Simulation summary

Q: What does PBEsol, from the Fermi surface give for CeRu2Si2 [I4/mmm]?
A: The average Drude plasma frequency is 2.09 eV.

Q: What does r2SCAN, from the Fermi surface give for Zr2CoGa8 [P4/mmm]?
A: The average Drude plasma frequency is 4.96 eV.

Q: What does r2SCAN, from the Fermi surface give for W2AlSi3 [P4mm]?
A: The average Drude plasma frequency is 3.57 eV.

Q: What does r2SCAN, from the Fermi surface give for B2 NiAl?
A: The average Drude plasma frequency is 7.35 eV.

Q: What does r2SCAN+rVV10, from the Fermi surface give for Ba2Rh2Sn [Immm]?
A: The average Drude plasma frequency is 3.42 eV.

Task: estimate the r2SCAN+rVV10, from the Fermi surface result for Y2Ni2Sn [Immm].
Answer: average Drude plasma frequency 3.58 eV

Q: What does r2SCAN, from the Fermi surface give for Y4PdZn [F-43m]?
A: The average Drude plasma frequency is 1.51 eV.

Q: What does r2SCAN+rVV10, from the Fermi surface give for C15 HfW2?
A: The average Drude plasma frequency is 4.71 eV.

Task: estimate the r2SCAN, from the Fermi surface result for Nb2Te [P4/nmm].
Answer: average Drude plasma frequency 2.47 eV

Task: estimate the r2SCAN+rVV10, from the Fermi surface result for Zr5Sn4 [P6_3/mcm].
Answer: average Drude plasma frequency 2.81 eV

Task: estimate the r2SCAN, from the Fermi surface result for Sc4SeS2 [R-3m].
Answer: average Drude plasma frequency 1.50 eV

Q: What does r2SCAN, from the Fermi surface give for Mg3TaIr4 [P4/mmm]?
A: The average Drude plasma frequency is 5.20 eV.

Q: What does r2SCAN+rVV10, from the Fermi surface give for RbHfSe2 [P-3m1]?
A: The average Drude plasma frequency is 3.51 eV.

Q: What does r2SCAN, from the Fermi surface give for Mo5B3 [I4/mcm]?
A: The average Drude plasma frequency is 5.58 eV.

Q: What does r2SCAN, from the Fermi surface give for Er2Ni2In [P4/mbm]?
A: The average Drude plasma frequency is 3.93 eV.

Task: estimate the r2SCAN+rVV10, from the Fermi surface result for Ba3MgTl [Cmcm].
Answer: average Drude plasma frequency 2.43 eV

Task: estimate the r2SCAN+rVV10, from the Fermi surface result for Ta8Co [I4/mmm].
Answer: average Drude plasma frequency 5.00 eV

Task: estimate the r2SCAN, from the Fermi surface result for YHf3N4 [P6_3/mmc].
Answer: average Drude plasma frequency 5.30 eV

Task: estimate the r2SCAN, from the Fermi surface result for ScMo [P4/nmm].
Answer: average Drude plasma frequency 3.89 eV

Q: What does r2SCAN, from the Fermi surface give for HfNiAu [I4mm]?
A: The average Drude plasma frequency is 4.40 eV.

Q: What does r2SCAN+rVV10, from the Fermi surface give for Pt2In3 [P-3m1]?
A: The average Drude plasma frequency is 5.44 eV.

Q: What does r2SCAN+rVV10, from the Fermi surface give for SrRh4Sb2 [P4_2/mnm]?
A: The average Drude plasma frequency is 3.59 eV.

Q: What does r2SCAN, from the Fermi surface give for TiPt2Cu [I4/mmm]?
A: The average Drude plasma frequency is 4.84 eV.

Q: What does r2SCAN, from the Fermi surface give for Mg2Pd3In [R-3m]?
A: The average Drude plasma frequency is 4.81 eV.

Q: What does r2SCAN+rVV10, from the Fermi surface give for TaMoTe4 [Pmn2_1]?
A: The average Drude plasma frequency is 2.26 eV.

Task: estimate the r2SCAN+rVV10, from the Fermi surface result for SbTe2 [P-3m1].
Answer: average Drude plasma frequency 4.89 eV

Q: What does r2SCAN, from the Fermi surface give for Rh4GaGe3 [R3]?
A: The average Drude plasma frequency is 2.94 eV.

Q: What does r2SCAN+rVV10, from the Fermi surface give for Hg2SiF5 [P2_1/m]?
A: The average Drude plasma frequency is 3.44 eV.

Q: What does r2SCAN+rVV10, from the Fermi surface give for Sn4As3 [I-43d]?
A: The average Drude plasma frequency is 3.85 eV.

Task: estimate the r2SCAN, from the Fermi surface result for Y3SiS2 [Immm].
Answer: average Drude plasma frequency 4.06 eV

Task: estimate the r2SCAN, from the Fermi surface result for HfMoTc2 [Fm-3m].
Answer: average Drude plasma frequency 3.92 eV

Q: What does r2SCAN, from the Fermi surface give for Y2ReC2 [Pnma]?
A: The average Drude plasma frequency is 2.60 eV.